Simulation summary

compound, case, theory, remark, result
NH2 on a-SiO2 with 4.1 F per nm², "adsorbed as the whole molecule, 0.69 per square nanometre", r2SCAN+rVV10, "one small patch, and a learned potential made the glass; the surface is metastable, as it has a lower form", "shortest bond from adsorbate N to surface Si 1.97 Å; shortest hydrogen bond (N-H···F, from the adsorbate's H to the acceptor) 2.04 Å; largest change in N-H bond length on adsorption -0.009 Å"
CH3N(CH3)CH2CHNCH3/NiSi(111) with mixed Ni/Si termination, -, rev-vdW-DF2, -, shortest bond from adsorbate N to surface Si 1.75 Å; shortest bond from adsorbate C to surface Si 1.99 Å; longest C-N bond length within the adsorbate 1.50 Å; C-C bond length within the adsorbate 1.53 Å
adsorbed SiCl2N(C(CH3)(NCH(CH3)2))(CH(CH3)2) species on NiSi2(111) terminated at its Si layer, -, rev-vdW-DF2, -, shortest bond from adsorbate N to surface Si 2.01 Å; shortest bond from adsorbate Si to surface Si 2.32 Å; longest C-C bond length within the adsorbate 1.54 Å; longest C-N bond length within the adsorbate 1.52 Å; N-Si bond length within the adsorbate 1.79 Å; longest Si-Cl bond length within the adsorbate 2.10 Å
SiH3N(C(CH3)(NCH3))(CH3) adsorbed on Si-terminated IrSi(011) (axes b < a < c), -, rev-vdW-DF2, "some starts fell apart, so it may be short-lived", shortest bond from adsorbate N to surface Si 1.89 Å; longest C-N bond length within the adsorbate 1.47 Å; C-C bond length within the adsorbate 1.49 Å; N-Si bond length within the adsorbate 1.80 Å; longest Si-H bond length within the adsorbate 1.50 Å
"Zr(NMe2)4 adsorbed on bare CoSi2(111), ending in a Si-Co-Si trilayer", "adsorbed as the whole molecule, 0.91 per square nanometre", vdW-DF2, -, shortest bond from adsorbate N to surface Si 1.91 Å
SiH2N(CH3)2 on Si-terminated tetragonal WSi2(112), -, rev-vdW-DF2, -, shortest bond from adsorbate N to surface Si 1.89 Å; shortest bond from adsorbate Si to surface Si 2.56 Å; shortest bond from adsorbate Si to surface W 2.58 Å; C-N bond length within the adsorbate 1.48 Å; N-Si bond length within the adsorbate 2.04 Å; Si-H bond length within the adsorbate 1.50 Å
SiF2N(CH3)2/C54-TiSi2(111) (Si-terminated), -, rev-vdW-DF2, -, shortest bond from adsorbate N to surface Si 1.97 Å; shortest bond from adsorbate Si to surface Ti 2.54 Å; shortest bond from adsorbate Si to surface Si 2.76 Å; longest C-N bond length within the adsorbate 1.49 Å; N-Si bond length within the adsorbate 1.90 Å; longest Si-F bond length within the adsorbate 1.63 Å
SiBrN(CH3)2 adsorbed on Si-terminated hexagonal MoSi2(10-11), -, rev-vdW-DF2, -, shortest bond from adsorbate N to surface Si 1.97 Å; shortest bond from adsorbate Si to surface Mo 2.58 Å; shortest bond from adsorbate Si to surface Si 2.62 Å; C-N bond length within the adsorbate 1.49 Å; N-Si bond length within the adsorbate 1.97 Å; Si-Br bond length within the adsorbate 2.31 Å
"NH3 adsorbate on an unpassivated Si0.5Ge0.5(100) substrate, p(2×2) buckled-dimer reconstruction", "adsorbed as the whole molecule, 0.82 per square nanometre", r2SCAN+rVV10, one random arrangement of the alloy, shortest bond from adsorbate N to surface Si 1.96 Å; largest change in N-H bond length on adsorption 0.009 Å
SiN/Mo3Si(110) (Si-terminated), -, rev-vdW-DF2, -, shortest bond from adsorbate N to surface Si 1.74 Å; shortest bond from adsorbate N to surface Mo 2.15 Å; shortest bond from adsorbate Si to surface Si 2.45 Å; shortest bond from adsorbate Si to surface Mo 2.83 Å; N-Si bond length within the adsorbate 1.78 Å
NH2 adsorbed on silicon (100)-(2×1) terminated with one F per dimer atom, "adsorbed as the whole molecule, 0.85 per square nanometre", r2SCAN+rVV10, "at best metastable, as a reacted form is lower in r2SCAN+rVV10; a bond of the surface opens", shortest bond from adsorbate N to surface Si 1.70 Å; largest change in N-H bond length on adsorption -0.017 Å
atomic N adsorbed on Co/Si-terminated CoSi(100) precovered with 9.4 SiCl per nm², 1.17 nm² cell, rev-vdW-DF2, -, shortest bond from adsorbate N to surface Si 1.74 Å; shortest bond from adsorbate N to surface Co 1.88 Å
CH2N adsorbed on Si-terminated PtSi(011) (axes b < a < c), -, rev-vdW-DF2, -, shortest bond from adsorbate N to surface Si 1.73 Å; longest C-H bond length within the adsorbate 1.11 Å; C-N bond length within the adsorbate 1.27 Å